Zn-for-Cu substitution at the (211) twin boundary in θ-CuAl2, solute swapped for a Cu atom 0.5 Å from the plane of the boundary, one per 0.74 nm² of boundary area / DFT (r2SCAN) (remark: not checked against measurements) / ΔE_seg from a substitutional site in bulk CuAl2 (negative = attractive): 0.03 eV